Calculated properties

Formula, Space group, System, Method, Largest phase-matched effective d at 1064 nm [pm/V], Phase-matched d²/n³ at 1064 nm [pm²/V²], Powder's d at 1064 nm [pm/V], Largest d for like polarisations at 1064 nm [pm/V]
Sr2(BH4)I3, "P3m1, trigonal", wavelength: 1064, "at 1064 nm, LDA carried to HSE06's gap by Miller's rule", 0.00, 0.00, 3.28, 6.23